| crystal | space group | method | result |
|---|---|---|---|
| Rb<sub>3</sub>HoY<sub>2</sub>Se<sub>6</sub> | C2/m, No. 12 | r²SCAN+rVV10 shifted to the HSE06 gap | refractive index at 589 nm normal to the ab plane 2.30; n (E ∥ a, λ = 589 nm) 2.43; refractive index n<sub>b</sub> at 589 nm 2.43 |
| NaGaNb(PO4)3 | R3c | r²SCAN shifted to the HSE06 gap | n(E ⊥ c) at 589 nm 1.76; index of refraction for c-polarized light (589 nm) 1.77 |
| NaBiCl4 | C2/c | r²SCAN shifted to the HSE06 gap+SOC | n (E ∥ a, λ = 589 nm) 1.98; refractive index n<sub>b</sub> at 589 nm 2.00; refractive index at 589 nm normal to the ab plane 2.02 |
| Na<sub>2</sub>Cu<sub>3</sub>Ge<sub>4</sub>O<sub>12</sub> | P-1, No. 2 | r²SCAN shifted to the HSE06 gap | refractive index n at 48° from [010] (λ = 589 nm) 1.72; refractive index (589 nm, 39° from c) 1.85; index of refraction at 43° to the a-axis for a wavelength of 589 nm 1.87 |
| Tl4Y3NpSe8 | R-3m | r²SCAN+rVV10 shifted to the HSE06 gap | n(E ⊥ c) at 589 nm 3.09; index of refraction for c-polarized light (589 nm) 2.97 |
| CH<sub>6</sub>LiN<sub>5</sub>O<sub>5</sub> | P2<sub>1</sub>/c, No. 14 | r²SCAN+rVV10 shifted to the HSE06 gap | refractive index (589 nm, 11° from c) 1.50; refractive index n<sub>b</sub> at 589 nm 1.69; index of refraction at 20° to the a-axis for a wavelength of 589 nm 1.77 |
| CsCuInCl<sub>6</sub> | C2, No. 5 | r²SCAN+rVV10 shifted to the HSE06 gap | index of refraction at 42° to the a-axis for a wavelength of 589 nm 1.65; refractive index (589 nm, 47° from c) 1.74; refractive index n<sub>b</sub> at 589 nm 1.76 |
| CsAs4O6Br | P6/mmm | r²SCAN+rVV10 shifted to the HSE06 gap | n(E ⊥ c) at 589 nm 2.04; index of refraction for c-polarized light (589 nm) 1.88 |
| Cs<sub>7</sub>Cd<sub>3</sub>Br<sub>13</sub> | I4/mcm, No. 140 | r²SCAN+rVV10 shifted to the HSE06 gap | n(E ⊥ c) at 589 nm 1.79; index of refraction for c-polarized light (589 nm) 1.81 |
| RbKSe<sub>3</sub> | Cmc2<sub>1</sub>, No. 36 | r²SCAN+rVV10 shifted to the HSE06 gap | n (E ∥ a, λ = 589 nm) 3.38; refractive index n<sub>b</sub> at 589 nm 2.16; index of refraction for c-polarized light (589 nm) 2.58 |
| BiPoCl | P3m1, No. 156 | r²SCAN+rVV10 shifted to the HSE06 gap | n(E ⊥ c) at 589 nm 4.32; index of refraction for c-polarized light (589 nm) 3.54 |
| Ba3H2As4O14 | C2/c | r²SCAN shifted to the HSE06 gap | RI at 589 nm (close to the ab-plane normal) 1.71; refractive index n<sub>b</sub> at 589 nm 1.71; index of refraction at 7° to the a-axis for a wavelength of 589 nm 1.74 |
| BaCdCoF<sub>6</sub> | P-31c, No. 163 | r²SCAN+U shifted to the HSE06 gap | n(E ⊥ c) at 589 nm 1.51; index of refraction for c-polarized light (589 nm) 1.49 |
| MnCr<sub>2</sub>TeO<sub>8</sub> | Cmmm, No. 65 | r²SCAN+U shifted to the HSE06 gap | n (E ∥ a, λ = 589 nm) 2.57; refractive index n<sub>b</sub> at 589 nm 2.44; index of refraction for c-polarized light (589 nm) 2.64 |
| ScSnO2F | P4mm | r²SCAN shifted to the HSE06 gap | n(E ⊥ c) at 589 nm 2.19; index of refraction for c-polarized light (589 nm) 2.12 |
| Ba<sub>3</sub>Ag<sub>2</sub>S<sub>4</sub> | C2/m, No. 12 | r²SCAN+rVV10 shifted to the HSE06 gap | refractive index (589 nm, 19° from c) 2.49; refractive index n<sub>b</sub> at 589 nm 2.52; index of refraction at 15° to the a-axis for a wavelength of 589 nm 2.56 |
| C9H16BNS | No. 9 | r²SCAN+rVV10 shifted to the HSE06 gap | refractive index (589 nm, 7° from c) 1.66; refractive index nearly perpendicular to (100) at a wavelength of 589 nm 1.80; refractive index n<sub>b</sub> at 589 nm 1.82 |
| Na<sub>3</sub>TcO<sub>5</sub> | P3<sub>1</sub>21, No. 152 | r²SCAN shifted to the HSE06 gap | n(E ⊥ c) at 589 nm 2.15; index of refraction for c-polarized light (589 nm) 2.17 |
| Cu4O(PO4)2 | Pnma | r²SCAN shifted to the HSE06 gap | n (E ∥ a, λ = 589 nm) 2.01; refractive index n<sub>b</sub> at 589 nm 1.92; index of refraction for c-polarized light (589 nm) 1.83 |
| C<sub>8</sub>H<sub>11</sub>N<sub>4</sub>NaO<sub>8</sub> | P-1, No. 2 | r²SCAN+rVV10 shifted to the HSE06 gap | index of refraction at 4° to the a-axis for a wavelength of 589 nm 1.49; refractive index n at 23° from [010] (λ = 589 nm) 1.80; refractive index (589 nm, 39° from c) 1.83 |
| GdYO<sub>2</sub>Br<sub>2</sub> | P4mm, No. 99 | r²SCAN+rVV10 shifted to the HSE06 gap | n(E ⊥ c) at 589 nm 2.05; index of refraction for c-polarized light (589 nm) 1.96 |
| C<sub>10</sub>H<sub>14</sub>Cl<sub>2</sub>MnN<sub>2</sub>O<sub>2</sub> | P-1, No. 2 | r²SCAN+rVV10 shifted to the HSE06 gap | refractive index n at 5° from [010] (λ = 589 nm) 1.59; RI at 589 nm (close to the ab-plane normal) 1.79; index of refraction at 9° to the a-axis for a wavelength of 589 nm 1.81 |
| C8H18Cd2Cl4N2O6 | P21/c | r²SCAN+rVV10 shifted to the HSE06 gap | refractive index n<sub>b</sub> at 589 nm 1.67; index of refraction at 6° to the a-axis for a wavelength of 589 nm 1.67; RI at 589 nm (close to the ab-plane normal) 1.73 |
| Ca<sub>3</sub>LaCr<sub>2</sub>Ti<sub>2</sub>O<sub>12</sub> | P1, No. 1 | r²SCAN+U shifted to the HSE06 gap | refractive index (589 nm, 42° from c) 1.05; refractive index (589 nm, 48° from c) 1.40; index of refraction at 44° to the a-axis for a wavelength of 589 nm 2.28 |